First-principles data

With r2SCAN, we obtain for an O atom (bonded to 1 In, 1 Ga and 2 Zn; 3.20 Å from the defect) at an O vacancy (charge 0; the missing O was bonded to 2 In, 1 Ga and 1 Zn; nearest metals In at 2.3 Å, In at 2.4 Å, Zn at 2.5 Å, Ga at 3.0 Å and Zn at 3.2 Å) in amorphous In-Ga-Zn-O (In:Ga:Zn = 2:1:3) (remark: not checked against measurements; a learned potential made the glass; with the core hole its sign may differ) an initial-state chemical shift of the O 1s binding energy from its mean in the defect-free film of 0.34 eV and an O 1s binding energy shift in the initial-state approximation, relative to the same atom without the defect of 0.17 eV.
With r2SCAN, we obtain for an O atom (neighbours Ga at 1.85 Å (which has 5 O), Ga at 1.85 Å (5 O), In at 2.07 Å (5 O); 3.45 Å from the defect) at interstitial H (charge -1; as H on metal; nearest metals In at 1.8 Å, Ga at 2.2 Å, Ga at 2.5 Å, Ga at 2.7 Å and In at 2.8 Å) in amorphous In-Ga-Zn-O (In:Ga:Zn = 1:4:1) (remark: not checked against measurements; a learned potential made the glass; usually not the lowest form at this charge; includes a lasting rearrangement of the glass; without the cell's charged background, about 0.2 eV higher per unit of positive charge; with the core hole its sign may differ) an initial-state chemical shift of the O 1s binding energy from its mean in the defect-free film of -0.28 eV and an O 1s binding energy shift in the initial-state approximation, relative to the same atom without the defect of -0.52 eV.
With r2SCAN, we obtain for an O atom (bonded to 2 In and 1 Ga; 1.90 Å from the defect) at interstitial H (charge -1; as a hydroxyl; nearest metals Ga at 2.4 Å, In at 2.5 Å, In at 2.6 Å, Ga at 3.1 Å and In at 3.2 Å) in amorphous ternary oxide containing indium and gallium in a mole ratio of 1 to 1 (remark: not checked against measurements; a learned potential made the glass; metals trap two of the electrons, and in HSE06 such forms are almost never as stable as charge +1; includes a lasting rearrangement of the glass; without the cell's charged background, about 0.2 eV higher per unit of positive charge; with the core hole its sign may differ) an initial-state chemical shift of the O 1s binding energy from its mean in the defect-free film of 0.07 eV and an O 1s binding energy shift in the initial-state approximation, relative to the same atom without the defect of -0.14 eV.
With r2SCAN, we obtain for an O atom (bonded to 1 Ga and 2 Zn; 2.63 Å from the defect) at an O vacancy (charge 0; the missing O was bonded to 3 Ga and 1 Zn; nearest metals Ga at 1.6 Å, Ga at 1.7 Å, Ga at 2.1 Å, Zn at 2.4 Å and Ga at 3.1 Å) in amorphous ternary oxide containing gallium and zinc in a mole ratio of 1 to 2 (remark: not checked against measurements; a learned potential made the glass; with the core hole its sign may differ) an initial-state chemical shift of the O 1s binding energy from its mean in the defect-free film of -0.09 eV and an O 1s binding energy shift in the initial-state approximation, relative to the same atom without the defect of 0.29 eV.
Calculations on an O atom (bonded to 4 In; 3.35 Å from the defect) at an O vacancy (charge 0; the missing O was bonded to 1 In and 2 Zn; nearest metals Zn at 1.6 Å, Zn at 1.6 Å, In at 1.8 Å, In at 3.1 Å and In at 3.6 Å) in amorphous ternary oxide containing indium and zinc in a mole ratio of 5 to 1 with r2SCAN (remark: not checked against measurements; a learned potential made the glass; with the core hole its sign may differ) yield an initial-state chemical shift of the O 1s binding energy from its mean in the defect-free film of -0.05 eV and an O 1s binding energy shift in the initial-state approximation, relative to the same atom without the defect of -0.02 eV.
Calculations on an O atom (bonded to 3 Ga; 3.21 Å from the defect) at interstitial H (charge -1; as H on metal; nearest metals Zn at 1.6 Å, Ga at 1.7 Å, Ga at 3.2 Å, Ga at 3.5 Å and Zn at 3.6 Å) in amorphous In-Ga-Zn-O (In:Ga:Zn = 2:3:1) with r2SCAN (remark: not checked against measurements; a learned potential made the glass; usually not the lowest form at this charge; without the cell's charged background, about 0.2 eV higher per unit of positive charge; with the core hole its sign may differ) yield an initial-state chemical shift of the O 1s binding energy from its mean in the defect-free film of -0.11 eV and an O 1s binding energy shift in the initial-state approximation, relative to the same atom without the defect of -0.35 eV.
Calculations on an O atom (bonded to 2 Ga and 1 Zn; 2.38 Å from the defect) at an O vacancy holding two H (charge +2; as one H on metal and a hydroxyl; the missing O was bonded to 3 Ga; nearest metals Ga at 1.8 Å, Ga at 2.0 Å, Ga at 2.2 Å, Ga at 3.1 Å and Zn at 3.6 Å) in amorphous ternary oxide containing gallium and zinc in a mole ratio of 5 to 1 with r2SCAN (remark: not checked against measurements; a learned potential made the glass; without the cell's charged background, about 0.2 eV higher per unit of positive charge; with the core hole its sign may differ) yield an initial-state chemical shift of the O 1s binding energy from its mean in the defect-free film of -0.15 eV and an O 1s binding energy shift in the initial-state approximation, relative to the same atom without the defect of 0.22 eV.
Calculations on an O atom (bonded to 1 In and 3 Zn; 3.67 Å from the defect) at interstitial H (charge +1; as a hydroxyl; nearest metals Zn at 2.4 Å, Zn at 2.4 Å, Zn at 2.5 Å, Zn at 2.5 Å and In at 3.0 Å) in amorphous ternary oxide containing indium and zinc in a mole ratio of 1 to 3 with r2SCAN (remark: not checked against measurements; a learned potential made the glass; includes a lasting rearrangement of the glass; without the cell's charged background, about 0.2 eV higher per unit of positive charge; with the core hole its sign may differ) yield an initial-state chemical shift of the O 1s binding energy from its mean in the defect-free film of 0.29 eV and an O 1s binding energy shift in the initial-state approximation, relative to the same atom without the defect of 0.16 eV.
Calculations on an O atom (bonded to 2 In and 2 Ga; 3.75 Å from the defect) at an O vacancy holding two H (charge +2; as one H on metal and a hydroxyl; the missing O was bonded to 2 In and 1 Ga; nearest metals Ga at 1.9 Å, In at 2.7 Å, Ga at 3.0 Å, Ga at 3.2 Å and In at 3.4 Å) in amorphous In-Ga oxide (In:Ga = 1:2) with r2SCAN (remark: not checked against measurements; a learned potential made the glass; without the cell's charged background, about 0.2 eV higher per unit of positive charge; with the core hole its sign may differ) yield an initial-state chemical shift of the O 1s binding energy from its mean in the defect-free film of -0.17 eV and an O 1s binding energy shift in the initial-state approximation, relative to the same atom without the defect of 0.19 eV.
Calculations on an O atom (bonded to 3 In; 3.04 Å from the defect) at interstitial H (charge -1; as H on metal; nearest metals In at 1.7 Å, In at 2.2 Å, In at 2.6 Å, In at 2.8 Å and In at 2.9 Å) in amorphous In2O3 with r2SCAN (remark: not checked against measurements; a learned potential made the glass; usually not the lowest form at this charge; without the cell's charged background, about 0.2 eV higher per unit of positive charge; with the core hole its sign may differ) yield an initial-state chemical shift of the O 1s binding energy from its mean in the defect-free film of 0.07 eV and an O 1s binding energy shift in the initial-state approximation, relative to the same atom without the defect of -0.15 eV.
Calculations on an O atom (bonded to 2 Ga and 2 Zn; 2.97 Å from the defect) at an O vacancy (charge 0; the missing O was bonded to 2 Ga and 1 Zn; nearest metals Ga at 1.5 Å, Ga at 1.5 Å, Zn at 2.1 Å, Zn at 3.0 Å and Zn at 3.4 Å) in amorphous ternary oxide containing gallium and zinc in a mole ratio of 1 to 5 with r2SCAN (remark: not checked against measurements; a learned potential made the glass; with the core hole its sign may differ) yield an initial-state chemical shift of the O 1s binding energy from its mean in the defect-free film of 0.39 eV and an O 1s binding energy shift in the initial-state approximation, relative to the same atom without the defect of -0.08 eV.
With r2SCAN, we obtain for an O atom (bonded to 2 Ga and 2 Zn; 3.82 Å from the defect) at interstitial H (charge -1; as a hydroxyl; nearest metals Zn at 2.2 Å, Zn at 2.5 Å, Ga at 2.7 Å, Ga at 2.8 Å and Ga at 3.0 Å) in amorphous ternary oxide containing gallium and zinc in a mole ratio of 1 to 1 (remark: not checked against measurements; a learned potential made the glass; metals trap two of the electrons; without the cell's charged background, about 0.2 eV higher per unit of positive charge; with the core hole its sign may differ) an initial-state chemical shift of the O 1s binding energy from its mean in the defect-free film of -0.55 eV and an O 1s binding energy shift in the initial-state approximation, relative to the same atom without the defect of -0.17 eV.
Calculations on an O atom (bonded to 2 In, 1 Ga and 1 Zn; 2.82 Å from the defect) at an O vacancy with one H 2.4 Å away (charge -1; as H on metal; the missing O was bonded to 2 In, 1 Ga and 1 Zn; the metals nearest to the vacant site are In at 1.7 Å, Ga at 1.9 Å, Zn at 2.3 Å, In at 2.6 Å and Zn at 3.4 Å) in amorphous In-Ga-Zn oxide (In:Ga:Zn = 1:3:6) with r2SCAN (remark: not checked against measurements; a learned potential made the glass; it may ionize in a larger cell; metals trap two of the electrons, and in HSE06 such forms are almost never as stable as charge +1; without the cell's charged background, about 0.2 eV higher per unit of positive charge; with the core hole its sign may differ) yield an initial-state chemical shift of the O 1s binding energy from its mean in the defect-free film of -0.47 eV and an O 1s binding energy shift in the initial-state approximation, relative to the same atom without the defect of 0.05 eV.
Calculations on an O atom (bonded to 2 In, 1 Ga and 1 Zn; 3.68 Å from the defect) at interstitial H (charge +1; as a hydroxyl; nearest metals Zn at 2.4 Å, Ga at 2.4 Å, In at 2.4 Å, In at 2.5 Å and Zn at 2.6 Å) in amorphous In-Ga-Zn-O (In:Ga:Zn = 5:1:3) with r2SCAN (remark: not checked against measurements; a learned potential made the glass; without the cell's charged background, about 0.2 eV higher per unit of positive charge; with the core hole its sign may differ) yield an initial-state chemical shift of the O 1s binding energy from its mean in the defect-free film of 0.13 eV and an O 1s binding energy shift in the initial-state approximation, relative to the same atom without the defect of 0.11 eV.
With r2SCAN, we obtain for an O atom (bonded to 2 In and 1 Zn; 3.13 Å from the defect) at an O vacancy (charge 0; the missing O was bonded to 1 In, 1 Ga and 1 Zn; nearest metals Ga at 1.7 Å, Zn at 1.8 Å, Zn at 2.6 Å, In at 2.9 Å and Ga at 3.7 Å) in amorphous In-Ga-Zn-O (In:Ga:Zn = 2:1:2) (remark: not checked against measurements; a learned potential made the glass; with the core hole its sign may differ) an initial-state chemical shift of the O 1s binding energy from its mean in the defect-free film of -0.46 eV and an O 1s binding energy shift in the initial-state approximation, relative to the same atom without the defect of -0.17 eV.
Calculations on an O vacancy holding one H (charge +1) in amorphous In-Ga-Zn-O (In:Ga:Zn = 3:1:1) with r2SCAN (remark: not checked against measurements; a learned potential made the glass; without the cell's charged background, about 0.2 eV higher per unit of positive charge; with the core hole its sign may differ; some sites include a lasting rearrangement of the glass) yield an initial-state ΔEB(O 1s) (mean for the defect's O neighbors within 4 Å, referenced to the same atoms in the defect-free cell, averaged over 24 sites) of 0.09 eV, an initial-state O 1s core-level shift (CLS) in binding energy, averaged over O within a 4 Å radius of the defect versus the same atoms in the pristine host, lowest among 24 defect sites of -0.17 eV and a highest of 24 per-site averages of the initial-state O 1s XPS binding energy shift for oxygen within 4 Å of the defect, with respect to the same atoms in its absence of 0.20 eV.
With r2SCAN, we obtain for an O atom (bonded to 2 In and 2 Zn; 3.50 Å from the defect) at an O vacancy holding two H (charge 0; as two H on metals; the missing O was bonded to 1 In and 3 Zn; nearest metals Zn at 1.8 Å, In at 1.8 Å, Zn at 2.2 Å, Zn at 2.7 Å and In at 3.2 Å) in amorphous ternary oxide containing indium and zinc in a mole ratio of 1 to 2 (remark: not checked against measurements; a learned potential made the glass; with the core hole its sign may differ) an initial-state chemical shift of the O 1s binding energy from its mean in the defect-free film of 0.44 eV and an O 1s binding energy shift in the initial-state approximation, relative to the same atom without the defect of 0.07 eV.
Calculations on an O atom (bonded to 2 In and 1 Zn; 3.08 Å from the defect) at an O vacancy (charge +2; the missing O was bonded to 2 Ga and 1 Zn; nearest metals Ga at 1.8 Å, Zn at 1.9 Å, Ga at 2.7 Å, Ga at 2.7 Å and Ga at 3.4 Å) in amorphous In-Ga-Zn oxide (In:Ga:Zn = 2:1:1) with r2SCAN (remark: not checked against measurements; a learned potential made the glass; without the cell's charged background, about 0.2 eV higher per unit of positive charge; with the core hole its sign may differ) yield an initial-state chemical shift of the O 1s binding energy from its mean in the defect-free film of -0.18 eV and an O 1s binding energy shift in the initial-state approximation, relative to the same atom without the defect of 0.26 eV.
Calculations on an O atom (bonded to 3 In; 3.70 Å from the defect) at an O vacancy holding two H (charge +2; as one H on metal and a hydroxyl; the missing O was bonded to 4 In; nearest metals In at 2.1 Å, In at 2.3 Å, In at 2.3 Å, In at 2.7 Å and Zn at 3.7 Å) in amorphous ternary oxide containing indium and zinc in a mole ratio of 2 to 1 with r2SCAN (remark: not checked against measurements; a learned potential made the glass; without the cell's charged background, about 0.2 eV higher per unit of positive charge; with the core hole its sign may differ) yield an initial-state chemical shift of the O 1s binding energy from its mean in the defect-free film of 0.11 eV and an O 1s binding energy shift in the initial-state approximation, relative to the same atom without the defect of 0.02 eV.
With r2SCAN, we obtain for an O atom (bonded to 2 In and 1 Ga; 3.79 Å from the defect) at an O vacancy holding one H (charge -1; as H on metal; the missing O was bonded to 2 In, 1 Ga and 1 Zn; nearest metals Ga at 1.9 Å, Zn at 2.1 Å, In at 2.2 Å, In at 2.4 Å and In at 3.6 Å) in amorphous In-Ga-Zn-O (In:Ga:Zn = 3:2:1) (remark: not checked against measurements; a learned potential made the glass; it may ionize in a larger cell; metals trap two of the electrons, and in HSE06 such forms are almost never as stable as charge +1; without the cell's charged background, about 0.2 eV higher per unit of positive charge; with the core hole its sign may differ) an initial-state chemical shift of the O 1s binding energy from its mean in the defect-free film of -0.08 eV and an O 1s binding energy shift in the initial-state approximation, relative to the same atom without the defect of -0.04 eV.